Simulation summary

one Hf atom on a free-standing pristine PtSe₂ monolayer with the octahedral 1T structure
functional: RPBE on r2SCAN+rVV10 geometries
remark: not checked against measurements; may not be converged
penetration barrier through the sheet from the landing site: 1.49 eV

one Ag atom on free-standing monolayer 1H-WSe2 with O in place of one Se of the upper face
functional: rev-vdW-DF2 on r2SCAN+rVV10 geometries
remark: not checked against measurements
Ea for penetration of the sheet from above, from the landing site: 4.59 eV
permeation barrier through the sheet from the lower side, relative to the adsorption site where the atom lands: 4.54 eV

isolated Cr atom on suspended single-layer h-BN containing a V_B, strained 4% biaxially in tension
functional: r2SCAN+rVV10
remark: not checked against measurements; leaving the opening costs more
penetration barrier through the sheet from the landing site: 0.78 eV

one Al atom on free-standing monolayer 1H-MoS2 with one Mo vacancy
functional: r2SCAN+rVV10
remark: not checked against measurements; the atom falls into the opening, which then holds it; leaving the opening costs more
penetration barrier through the sheet from the landing site: 0.00 eV